PbSb2Te4, sheet by PBE -> IP 5.14 eV
CoPt2Si6 [Immm] by MACE-MPA-0 (machine-learned potential) -> ΔH_f -0.44 eV/atom
PbSrTi2O6 [I-42m] by revPBE (remark: doubtful) -> average electron effective mass 0.64 m_0
KAgN2O4 [Cm] by PBE (remark: doubtful) -> average electron effective mass 3.77 m_0